Calculated properties

- C4Br4S3 in P-1: HSE06+D3(BJ) (remark: doubtful) reciprocal of the direction-averaged inverse hole effective mass 2.711 mₑ